DFT results

crystal & system & theory & remark & E$_{seg}$ at the most stable segregation site, relative to a substitutional site in bulk TiSi$_2$ (negative if bound) [eV] \\
\hline
P substituting for Ti at the (131) twin boundary in C54 TiSi2 & one solute atom per 0.73 nm², with a the shortest axis and c the longest & DFT (r2SCAN) & not checked against measurements & -1.15 \\